At the PBE level, In substituting for Mn in L12 MnPt3 (Pm-3m) (1 in 8) shows a substitution energy of 0.10 eV. According to PBEsol+D3(BJ), Ge substituting for Ga (site 1 of 2) in GaSe (P-6m2) (1 in 16) (remark: doubtful: it includes the strain energy of another functional's geometry) has a substitution energy of 1.53 eV. According to r2SCAN, H substituting for N (next to 2 Hf and 4 Zr) in HfZrN2 (P4/mmm) (1 in 16) (remark: doubtful) has a substitution energy of 2.95 eV. According to PBEsol, a P dopant on a Te site (P_Te) in ordered WSe₁.₅Te₀.₅ (P3m1, #156) (site fraction 1/4) (remark: doubtful: it includes the strain energy of another functional's geometry) has a substitution energy of -0.07 eV. According to PET-MAD-S 1.6 (machine-learned potential), a Si dopant on an Al site (Si_Al) in gamma-titanium monoaluminide (site fraction 1/16) has a substitution energy of -0.33 eV. According to SevenNet-0 (machine-learned potential), an O dopant on a N site (O_N) (next to 3 Hf and 3 Zr) in ordered Hf₀.₂₅Zr₀.₇₅N (P-6m2, #187) (site fraction 1/16) has a substitution energy of -1.52 eV. At the r2SCAN level, Br substituting for Te (next to 3 Au and 1 In) in AuInTe2 (R3m) (1 in 14) shows a substitution energy of 0.12 eV. According to PBE+D3, a Bi dopant on a Sn site (Bi_Sn) (site 2 of 3) in cadmium tin oxide (CdSn₅O₆) (Pmm2, #25) (site fraction 1/10) has a substitution energy of 1.03 eV.